DFT results

PBEsol ΔSCF on HSE06 geometries gives an O atom (bonded to 1 H at 0.97 Å, 1 Ga at 1.86 Å and 1 In at 2.35 Å; bonded to the added H; 6.3 Å into the amorphous InGaZnO4 from the interface) at C on O's site with added H (charge +5; 5.2 Å into the amorphous InGaZnO4 from the interface) in a stack of amorphous SiO2 on amorphous InGaZnO4 (remark: atoms' shifts narrowly missed their lab check; one small model of the interface; includes a wider rearrangement of the stack; an unsure alignment; atoms move off their sites) an O 1s BE shift (reference: mean peak position inside the amorphous InGaZnO4, defect absent) of 1.35 eV, an O 1s ΔBE (initial-state part, ref. mean BE inside a-InGaZnO4 without the defect) of 0.57 eV and an O 1s CLS, screening part (ref. mean line inside defect-free a-InGaZnO4) of 0.78 eV.
HSE06 ΔSCF predicts that an O atom (bonded to 2 Hf at 1.93 to 1.96 Å with an angle of 151°; 4.8 Å from the defect's centre; 4.7 Å into the amorphous HfO2 from the interface) at an O vacancy (charge 0; 0.5 Å into the amorphous HfO2 from the interface) in a stack of bilayer of a-HfO2 on top of a-Al2O3 (remark: atoms' shifts narrowly missed their lab check; one small model of the interface) has an O 1s BE shift (reference: mean peak position inside the amorphous HfO2, defect absent) of -0.39 eV.
LAK ΔSCF on r²SCAN geometries predicts that an O atom (neighbours Ga at 1.81 Å (which has 4 O), Ga at 1.86 Å (4 O), Zn at 1.99 Å (4 O)) in amorphous Ga-Zn oxide (Ga:Zn = 2:1) (defect-free, quenched sample 6) (remark: not checked against measurements; a learned potential made the glass) has an O 1s core-level shift (CLS) from the mean O binding energy in the pristine film of 0.22 eV.
HSE06 ΔSCF on r²SCAN+rVV10 geometries gives an O atom (bonded to H and C; donating an H bond to F) of intact adsorbed acetic acid on a-HfO2 with F coverage of 6.7 nm⁻² (coverage 0.84 per nm²) (remark: not checked against measurements; one small patch, and a learned potential made the glass; the surface is metastable, as it has a lower form; at best metastable, as a reacted form is lower; a bond of the surface opens) a ΔBE(O 1s) vs. O bonded to H and C in AcOH(g) of 0.03 eV.
HSE06 ΔSCF gives an O atom (bonded to 1 C at 1.43 Å and 1 Si at 1.62 Å with an angle of 135°; 2.6 Å from the defect's centre; 0.6 Å into the amorphous SiO2 from the interface at the C face (000-1) of 4H-SiC) at interstitial H (charge +1; at the interface at the C face (000-1) of 4H-SiC) in a stack of 4H-SiC with a nitrided SiO2 dielectric on its polar faces (remark: atoms' shifts narrowly missed their lab check; one small model of the interface) a ΔE_B(O 1s) relative to the same atom in the defect-free system of 0.58 eV.
PBEsol ΔSCF on r²SCAN geometries gives a vacancy of O next to interstitial H in wurtzite BeO (space group P63mc) (charge -3, atom: O with 3 Be at 1.52 to 1.57 Å, 2.1 Å from the defect) (remark: such values missed their lab check) an O 1s core-level shift (CLS) referenced to the ideal bulk crystal of -3.31 eV.
r²SCAN ΔSCF gives a substitutional Mg impurity at the In site complexed with a substitutional W impurity at the In site in bixbyite In2O3 (charge +2, on the In site with 6 O at 2.18 Å and the In site with 6 O at 2.13 to 2.23 Å, atom: O with 1 W at 1.85 Å and 2 In at 2.29 to 2.42 Å, 1.9 Å from the defect) (remark: such values missed their lab check) an O 1s core-level shift (CLS) referenced to the ideal bulk crystal of 1.58 eV, an initial-state contribution to the O 1s core-level shift relative to the perfect crystal of 1.69 eV and a core-hole screening component of the oxygen 1s XPS chemical shift vs. the defect-free crystal of -0.11 eV.
r²SCAN ΔSCF on HSE06 geometries predicts that an O atom (bonded to 2 Si at 1.61 to 1.65 Å with an angle of 162°; 4.6 Å from the defect's centre; 0.6 Å into the amorphous SiO2 from the interface) at a Si vacancy with added H (charge +1; 3.1 Å into the Si from the interface) in a stack of SiO2/Si(001) stack (structure 3) (remark: atoms' shifts narrowly missed their lab check; one small model of the interface; atoms move off their sites) has an O 1s BE shift (reference: mean peak position inside the amorphous SiO2, defect absent) of 0.18 eV.
HSE06 ΔSCF predicts that an O atom (bonded to 1 Si at 1.57 Å and 1 Hf at 1.99 Å with an angle of 127°; 2.5 Å from the defect's centre; 0.3 Å into the amorphous HfO2 from the SiO2/HfO2 interface nearest the channel's upper face) at an O vacancy (charge 0; 2.7 Å into the amorphous HfO2 from the SiO2/HfO2 interface nearest the channel's upper face) in a stack of HfO2/SiO2 (IL)/Si(001) (remark: atoms' shifts narrowly missed their lab check; one small model of the interface; includes this model's interface dipole) has a ΔE_B(O 1s) relative to the average inside the defect-free amorphous SiO2 on the upper channel surface of -1.55 eV.
LAK ΔSCF on r²SCAN geometries gives an O atom (of a hydroxyl; neighbours Zn at 2.00 Å (which has 4 O), In at 2.32 Å (6 O), In at 2.46 Å (6 O); H at 0.969 Å; 0.97 Å from the defect) at an O vacancy holding two H (charge +2; as one H on metal and a hydroxyl; the missing O was bonded to 1 In and 2 Zn; nearest metals Zn at 1.7 Å, In at 2.1 Å, Zn at 2.5 Å, In at 3.4 Å and In at 3.5 Å) in amorphous oxide of In and Zn in the atomic ratio 2:1 (remark: a learned potential made the glass; without the cell's charged background, about 0.2 eV higher per unit of positive charge) an O 1s core-level shift (CLS) from the mean O binding energy in the pristine film of 2.24 eV.
PBEsol ΔSCF on HSE06 geometries predicts that an O atom (bonded to 1 O at 1.44 Å and 2 Hf at 2.05 to 2.65 Å; 3.1 Å from the defect's centre; 0.3 Å into the monoclinic HfO2 from the interface) at Y on Hf's site (charge +1; 1.0 Å into the monoclinic HfO2 from the interface) in a stack of interface model of monoclinic HfO2(001) on a-SiO2 (remark: atoms' shifts narrowly missed their lab check; one small model of the interface; a final state kept from drawing electrons into an empty level) has a ΔE_B(O 1s) relative to the same atom in the defect-free system of 3.27 eV, an initial-state component of the O 1s CLS vs. the same atom in the defect-free cell of 3.11 eV and a final-state component of the O 1s CLS vs. the same atom in the defect-free cell of 0.16 eV.
r²SCAN ΔSCF on HSE06 geometries gives an O atom (bonded to 1 H at 1.00 Å and 3 Hf at 2.15 to 2.29 Å; bonded to the added H; 3.5 Å into the amorphous HfO2 from the interface) at an O vacancy with added H (charge +3; 2.7 Å into the amorphous HfO2 from the interface) in a stack of bilayer of a-HfO2 on top of a-InGaZnO4 (remark: atoms' shifts narrowly missed their lab check; one small model of the interface; includes a wider rearrangement of the stack; atoms move off their sites; the passivant doesn't stay bonded at the defect) an O 1s BE shift (reference: mean peak position inside the amorphous HfO2, defect absent) of 1.68 eV.
r²SCAN ΔSCF on r²SCAN+rVV10 geometries predicts that an O atom (in Cl2HO3Si; bonded to O and Si) of the adsorbed product of the step O-SiHCl2* + O3 → O-SiCl2(OOOH)* (earlier: SiHCl3 binds at O-H and loses Cl as HCl) on (101) surface of α-cristobalite SiO2 with a single-silanol density of 4.9 nm⁻² (coverage 0.61 per nm²) (remark: not checked against measurements; the product may have lower forms) has an O 1s BE shift (reference: O attached to O in O3 vapor) of -2.85 eV, a ΔBE_initial(O 1s) vs O bonded to O in gas-phase O3 of -1.14 eV and a final-state effect on the oxygen 1s core-level shift from oxygen bonded to another O atom in an isolated O3 molecule of -1.71 eV.
HSE06 ΔSCF predicts that an O atom (bonded to 2 Al at 1.77 to 1.79 Å and 1 In at 2.09 Å; bonded to the added In; 0.1 Å into the amorphous Al2O3 from the interface) at In on Al's site (charge 0; 0.9 Å into the amorphous Al2O3 from the interface) in a stack of bilayer of a-Al2O3 on top of a-InGaZn4O7 (remark: atoms' shifts narrowly missed their lab check; one small model of the interface) has a ΔE_B(O 1s) relative to the same atom in the defect-free system of -0.42 eV.
r²SCAN ΔSCF on r²SCAN+rVV10 geometries predicts that an O atom (bonded to C, and to 4 Mg of the surface) of intact adsorbed Mo(CO)6 on bare MgO(100) (coverage 0.71 per nm²) (remark: not checked against measurements; a bond of the surface opens) has a ΔE_B(O 1s) vs. O bonded to C in gas-phase molybdenum hexacarbonyl of -3.71 eV, an initial-state part of the O 1s shift (relative to O bonded to C in gaseous hexacarbonylmolybdenum) of -2.65 eV and a final-state (screening) part of the O 1s shift (relative to O bonded to C in gaseous hexacarbonylmolybdenum) of -1.06 eV.
PBEsol ΔSCF on HSE06 geometries predicts that an O atom (bonded to 1 Si at 1.58 Å and 1 Hf at 2.07 Å with an angle of 97°; 4.7 Å from the defect's centre; 0.5 Å into the amorphous SiO2 from the interface) at an O vacancy (charge 0; 3.0 Å into the orthorhombic Hf0.5Zr0.5O2 from the interface) in a stack of orthorhombic Hf0.5Zr0.5O2(100) on amorphous SiO2 (remark: atoms' shifts narrowly missed their lab check; one small model of the interface; the alloy is an ordered stand-in) has a ΔE_B(O 1s) relative to the same atom in the defect-free system of 0.00 eV, an initial-state component of the O 1s CLS vs. the same atom in the defect-free cell of 0.03 eV and a final-state component of the O 1s CLS vs. the same atom in the defect-free cell of -0.03 eV.